| compound | space group | method | lowest zone-centre optic mode frequency (negative when imaginary) [1/cm] |
|---|---|---|---|
| La2GaSi3 | Pmm2 | PET-OMAD-S (machine-learned potential) | -50.45 |